crystal & system & method & remark & overall ΔE‡ including the desorption step (greatest rise from any state to any that follows it) [eV] \\
\hline
hydroxylated monoclinic HfO2 (-111) with terminal and bridging OH densities of 2.3 and 2.3 nm⁻² respectively & reaction O-H* + SiH(NMe2)3 → O-SiH(NMe2)2* + HNMe2 (first ligand exchange), lateral cell size 1.31 nm² & HSE06-D3(BJ)//r²SCAN+rVV10 & r2SCAN+rVV10 missed its lab check on barriers; a higher saddle may lie on the way; includes a rearrangement after desorption & 0.46 \\